Crystal; Space group; Theory; Result
Cs₂PuCl₄F₂; #12; r²SCAN+U; "mean Bader charge (Cs) 0.90 e; mean Bader charge (Pu) 2.46 e; mean Bader charge (Cl) -0.71 e; mean Bader charge (F) -0.71 e"
ordered In₀.₅Al₀.₅Sn; #123; r2SCAN; "shear modulus 6.7 GPa; Young's modulus 19.3 GPa; Poisson ratio 0.43; density 6.41 g/cm³; hydrostatic bulk modulus 46.6 GPa; universal anisotropy index 1.5"
CaLa₃Ga₄; #123; r2SCAN; "reflectance (450 nm) 66 %; reflectance (550 nm) 67 %; reflectance (633 nm) 63 %; reflectance (650 nm) 62 %"
Li₄Sr₃Si₂N₆; #12; r²SCAN shifted to the HSE06 gap; "refractive index at long wavelengths 2.12; electronic permittivity 4.50; refractive index at 589 nm 2.19; birefringence at long wavelengths 0.068; birefringence at 589 nm 0.098; Abbe number 20"